{"formula": "In0.75Ga0.25As/In0.3125Al0.6875As on In0.25Al0.75As(001)", "xc": "HSE06+SOC", "CBM of In₀.₃₁₂₅Al₀.₆₈₇₅As relative to In₀.₇₅Ga₀.₂₅As [eV]": 0.954, "VBM of In₀.₇₅Ga₀.₂₅As relative to In₀.₃₁₂₅Al₀.₆₈₇₅As [eV]": 0.475, "theoretical Eg(In₀.₇₅Ga₀.₂₅As) [eV]": 0.468, "theoretical Eg(In₀.₃₁₂₅Al₀.₆₈₇₅As) [eV]": 1.90}